Crystal, Symmetry, Case, Functional, Remark, Result
the gas-phase ion-pair formation e⁻ + Ni(MeCp)H → NiH⁺ + MeCp⁻ + e⁻, -, -, ωB97M-V//ωB97X-D3(BJ), not checked against measurements, thermochemical threshold energy at 0 K 9.63 eV
an O vacancy in amorphous In-Zn oxide (In:Zn = 1:1), -, 162-atom sample no. 7, hybrid DFT (HSE06), a learned potential made the glass; not checked against measurements; corrected for the glass's own relaxation, long-range migration barrier from the deepest site (charge +2) 1.44 eV
"initially bare wurtzite ZnO(10-10), after replacing 4.5 O per nm² by 2 Br each", -, 1.34 nm² cell, r²SCAN+rVV10, "a rebuilt layer, which a real surface needn't reach; from a provisional projection", mean ICOHP of the intact back bonds to O before the modification (surface Zn bonded to 1 Br of the added atoms) -2.19 eV; mean ICOHP of the intact back bonds to O after the modification (surface Zn bonded to 1 Br of the added atoms) -2.10 eV
H loss from GaHFCl⁺ to give GaFCl⁺ in the gas phase, -, -, ωB97M-V//ωB97X-D3(BJ), not checked against measurements, dissociation energy at 0 K 0.50 eV
CH3CH* → CH2CH* + H* on Mo(110), -, -, rev-vdW-DF2, not checked against measurements, reaction energy (each species adsorbed separately) -0.67 eV
dipolar dissociation (DD) channel e⁻ + SnHI2 → I⁻ + [SnHI]⁺ + e⁻ (gas phase), -, -, PBE0-D3(BJ)//ωB97X-D3(BJ), not checked against measurements, thermochemical threshold energy at 0 K 7.13 eV
alpha-quartz silica, P3_221, "F-for-O substitution paired with a P-for-Si substitution, charge +1, spin 1/2, about C1 symmetry, nucleus: Si with 4 O at 1.59 to 1.68 Å, 2.97 Å from the atom with the most spin, mean of 2 alike", r²SCAN on HSE06 geometries, this charge is never the stable one, net spin on the atom (in its Voronoi cell) 0.001 electrons
initially bare a-HfO2 with 5.0 HBr adsorbed per nm², -, 1.20 nm² cell, r²SCAN+rVV10, "a rebuilt layer, which a real surface needn't reach; one patch of a glass that a learned potential made", mean Bader charge (added Br bonded to 1 Hf) -0.64 e; mean Br-Hf bond length (added Br bonded to 1 Hf) 2.610 Å
Ag at the coincidence interface of Cu(001) with TiN(001), -, "one solute atom per 0.83 nm², matched at 13:9 surface cells, rotated by 33.7°, TiN strained by 1.5% and 1.5%", DFT (r2SCAN), "this method missed its lab check; an idealized interface, with no sites tried inside the TiN", Rice-Wang change in the work of separation per solute atom (negative if embrittling) (solute on the TiN fracture surface) 1.66 eV; change in the work of separation per area (solute on the TiN fracture surface) 0.32 J/m²
pair of (001) TiN electrodes separated by amorphous HfO2 and amorphous SiO2 (stack enriched in O by 1.7 atoms/nm²), -, Si atom (bonded to 3 O at 1.60 to 1.61 Å and 1 F at 1.63 Å; bonded to the added F; 3.6 Å into the amorphous SiO2 from the electrode's outer plane) at F on O's site (2.1 Å into the amorphous SiO2 from the electrode's outer plane) in a stack, LAK ΔSCF on r²SCAN geometries, atoms' shifts narrowly missed their lab check; one small model of the interface; the frozen core made Si's shifts 12% too large in test molecules, core-level Si 2p binding-energy shift (relative to the same atom without the defect) 1.44 eV
alpha-alumina, R-3c, "F-for-O substitution paired with an Al-site vacancy, in its lowest form at each charge", HSEsol, not checked against measurements, "relaxation volume (charge -2, Fermi level at the valence band top) 4.1 Å³; relaxation volume (charge -2, Fermi level at the conduction band bottom) -11.8 Å³; slope of the formation energy with tensile biaxial strain in the (001) plane (charge -2, Fermi level at the valence band top) -201 meV/%; slope of the formation energy with tensile strain under uniaxial stress along [100] (charge -2, Fermi level at the valence band top, minimum over orientations) -79 meV/%; slope of the formation energy with tensile strain under uniaxial stress along [100] (charge -2, Fermi level at the valence band top, maximum over orientations) -60 meV/%"
anatase (titanium dioxide), -, Pd interstitial defect, DFT (r2SCAN), the spin is unsure; a lower state may be missing, "unpaired electrons (charge +4) 0.0; unpaired electrons (charge +2) 0.0; unpaired electrons (charge +1) 1; unpaired electrons (charge 0) 0.0; local moment on the Pd atom (charge +1, in its PAW sphere) 0.62 μB"